Compound, Symmetry, Case, Method, Remark, Result
baddeleyite-type HfO2, -, "complex of hafnium-site lanthanum and oxygen-site carbon (La_{Hf}–C_{O}), 3-fold Hf-coordinated O site, mean distance 2.08 Å, total magnetic moment 1 μB for q = +2 and 2 μB for q = +1, metastable configuration for q = +1", HSE06, "it has rearranged away from the named sites; one charge is never the lowest (negative U); such barriers missed their lab check, and real ones can be far lower", "classical thermal barrier for electron capture from the 1D configuration-coordinate model, starting charge state +2 0.12 eV; Marcus activation energy for electron capture by the defect in charge state +2 0.10 eV"
"aq. ClO⁻ oxidation of SiH2F-SiH3 (Si-Si bond, Si cluster model)", -, "3 additional explicit water molecules, 1 M etchant, stepwise oxidation", DLPNO-CCSD(T)/CBS//B3LYP-D4 plus ωB97M-V/SMD solvation, this method missed its lab check, "ΔG(separated reactants → reactant complex) at 25 °C 43.2 kJ/mol; ΔG of the adduct intermediate with respect to the separate reactants at 25 °C -1.2 kJ/mol; Gibbs energy of the second transition state relative to the separated reactants (Si-O forms, Si-Si breaks and O-Cl breaks, 25 °C) 25.5 kJ/mol; ΔG(separated reactants → product complex) at 25 °C -485.7 kJ/mol"
gas-phase abstraction Sc(Me-amd)3 + OH → Sc(CH3NC(CH3)NCH2)(Me-amd)2 + H2O, -, "Me-amd: N,N'-dimethylacetamidinate", PBE0-D3(BJ)//ωB97X-D3(BJ), the same calculation in ωB97M-V missed its lab check on transition metals' reaction enthalpies, H(products) − H(reactants) at 298 K -137.6 kJ/mol
Ta diffusion along the Rh(111)/Si-terminated 3C-SiC(111) coincidence interface, -, "coincidence-site match of 4:3 surface cells, θ = 30°, SiC strain 0.7%, 0.7%", r²SCAN, this method missed its lab check; an idealized interface, "activation enthalpy of diffusion in the [-101] direction, including any defect formation enthalpy 3.27 eV; activation enthalpy of diffusion in the [1-21] direction, including any defect formation enthalpy 3.27 eV; minimum activation energy over directions, referenced to bulk diffusion -0.44 eV; ΔQ + E_seg for the direction of lowest activation energy, with ΔQ = Q_gb − Q_bulk -0.55 eV"
Si vacancy with added 3 H near the interface of pseudomorphic Si0.5Ge0.5 on Si(001), -, "located in Si, interface 1 at a distance of 3.4 Å", HISS, one site in one model; not checked against measurements, "E_bind(3 H) referenced to free atoms, positive for binding, q = +1 for both initial and final states 9.54 eV; E_bind(3 H) referenced to free atoms, positive for binding, q = 0 for both initial and final states 9.75 eV; E_b(3 H), free-atom reference, positive if bound, E_F at E_V(Si0.5Ge0.5) 9.75 eV; binding energy of 3 H atoms with respect to free atoms, positive for bound, Fermi level at the Si0.5Ge0.5 conduction-band edge 9.07 eV"
6-atom antimony nucleus on the clean ZrN(100) surface, -, energetically preferred 3D or upright adsorption geometry, r²SCAN+rVV10, the program warned about an electronic state, "closest Sb···Sb contact within the cluster 2.81 Å; shortest bond length to surface N 2.81 Å; Bader charge transfer from the cluster to the support (positive when the cluster loses electrons) -2.32 e; Hirshfeld-partitioned net spin moment on the supported cluster 0.0 μ_B; E_adh, frozen free-cluster reference (positive = bound) 9.14 eV"
reaction 1/3 [CuCl]3(g) + 1/2 H2(g) → Cu(s) + HCl(g), -, -, CCSD(T) with measured sublimation enthalpies, -, Δ_rH(298 K) 0.10 eV
"amorphous multicomponent oxide with In, Ga and Zn cations in a mole ratio of 1:1:2", -, "In atom (bonded to 5 O; 2.39 Å from the defect) at interstitial H (charge -1; as a hydroxyl; nearest metals Zn at 2.2 Å, In at 2.4 Å, Zn at 2.4 Å, Zn at 2.7 Å and Zn at 3.0 Å)", r²SCAN, "not checked against measurements; a learned potential made the glass; it may ionize in a larger cell; metals trap two of the electrons, and in HSE06 such forms are almost never as stable as charge +1; without the cell's charged background, about 0.2 eV higher per unit of positive charge; with the core hole its sign may differ", initial-state In 1s core-level shift (CLS) from the mean In binding energy in the defect-free film 0.00 eV; initial-state indium 1s core-electron binding energy minus that of the same atom without the defect 0.09 eV
"GaN (wurtzite), Ca content 8.33% and Zr content 8.33% of cation sites", -, "ε = -2% (biaxial), (0001) film, Ga40Ca4Zr4N48 SQS supercell, collective wurtzite-to-wurtzite inversion via the layered-hexagonal geometry", LDA, not checked against measurements, "ferroelectric switching barrier 528.3 meV per formula unit; energy offset of the reversed-polarization state from the starting state, without dopant migration 14.1 meV per formula unit; ½ΔP on switching, c-axis component 134.7 μC cm⁻²"
(0001) face of beta-Si3N4 bearing 6.0 NH2 and 6.0 NH species per square nanometre, -, "N atom (in a molecule with no bond to the surface; bonded to 2 C and Ta; one of 3 alike) of intact adsorbed Ta(NtBu)(NEt2)3, adsorbate coverage of 0.67 per nm²", r²SCAN on r²SCAN+rVV10 geometries, -, "ground-state Bader charge of N -1.29 e; net Bader charge of the core-ionized nitrogen atom, core-hole charge included -1.19 e; adsorbate Bader electron gain in the core-hole state (overstates charge transfer) 0.05; range of initial-state N 1s core-level shifts among like atoms (max − min) 0.26 eV"
N on O's site near the interface of amorphous Al2O3 on amorphous InGaZnO4, -, "2.6 Å into the amorphous Al2O3 from interface 2, at a site bonded to 2 Al", TASK, one site in one model; one charge is only metastable; the glass itself may hold the carrier; includes a wider rearrangement of the stack; not converged with the cell's size; an unsure charge correction; its depth differs with its charge; the same calculation in HSE06 missed its lab check, (+5/+4) charge transition level above the VBM of amorphous InGaZnO4 0.05 eV
monoclinic ZrO2, P21/c, "Ge on Zr's site next to Sc on Zr's site, charge -1, atom: O with 1 Ge at 1.91 Å, 2 Zr at 2.22 to 2.26 Å and 1 Sc at 2.67 Å, 1.9 Å from the defect", HSE06 ΔSCF on r²SCAN geometries, such values missed their lab check, ΔE_B(O 1s) relative to the same site in the perfect lattice -0.20 eV; ΔE_B(O 1s) relative to the perfect-crystal O site average 0.05 eV
HF/H3O⁺-mediated cleavage of the Sn–N bond in aqueous solution (oxidised tin nitride surface modelled as a Sn(OH)3-NHSn(OH)3 cluster), -, "3 extra explicit H2O, [preassociated etchant] = 1 M, via initial coordination of the entering group to the metal", LC-ωPBE-D3(BJ)/SMD//B3LYP-D4, "this method missed its lab check; the change with temperature is unreliable; the metal has fewer neighbors than in many solids, so may react far more easily than its film; the metal may hold too few waters; ωB97M-V's barriers on metals are below measured ones; forms with a further bridge, which can be much lower, were left out", "log10 k (Eyring, per bond, k in s⁻¹, 80 °C, 1 M preassociated etchant) 0.4"
gaseous Ni(CO)3(PH3), -, name: tricarbonyl(phosphine)nickel, binary-encounter-Bethe (BEB) theory on G0W0 levels//ωB97X-D3(BJ), not checked against measurements, electron-impact TICS at 50 eV 15.5 Å²; electron-impact TICS at 70 eV 17.1 Å²; electron-impact TICS at 100 eV 17.6 Å²; electron-impact TICS at 200 eV 15.3 Å²; electron-impact TICS at 500 eV 9.88 Å²; electron-impact TICS at 1000 eV 6.25 Å²
magnesium cadmium telluride (Mg3CdTe4), #215, "tungsten interstitial (W_{i}), ordered alloy", r²SCAN+rVV10 with HSE06 band edges, a lower state may be missing; a further charge may be stable, max. stable charge state q 3 e; lowest value of q among the stable charge states 0.00 e
"amorphous multicomponent oxide with In, Ga and Zn cations in a mole ratio of 1:4:1", -, "O atom (bonded to 3 Ga at 1.87 to 1.89 Å), defect-free, melt-quenched sample 8", r²SCAN, such values missed their lab check; a learned potential made the glass, ¹⁷O NMR quadrupolar coupling parameter C_Q 5.99 MHz; η (EFG) 0.09